First-principles data

* Fe2GeMnO6 in R3, transition: Curie: r²SCAN+U fit to orders, Monte Carlo Curie temperature from exchange parameters fitted to energies of magnetic configurations 393 K
* Ca7Fe2O10 in I4/mmm: r²SCAN+U mass density 3.57 g/cm^3, energy relative to competing phases 103 meV atom⁻¹
* Mo2ReV in Immm: r2SCAN cell volume per atom 14.7 Å^3/atom
* BiHgS2Cl in C2/m: LDA mass density 6.78 g/cm^3
* LiAlO2 in Fd-3m: r2SCAN mass density 3.47 g/cm^3, energy relative to competing phases 8 meV atom⁻¹, energy of cohesion 5.67 eV atom⁻¹; vs expt.: LiAlO2 (γ, P41212): density = 2.61 g/cm³ (theoretical (X-ray) density, from crystallographic data)
* LaMnO6Sb in P312: r²SCAN+U cell volume per atom 13.2 Å^3/atom
* orthorhombic ClKO4: diffusion Monte Carlo on cohesion (with LDA's fixed nodes) cohesive energy E_coh from diffusion quantum Monte Carlo 2.85 eV atom⁻¹
* CsKO in P4/nmm: HSE06 computed bandgap energy 2.86 eV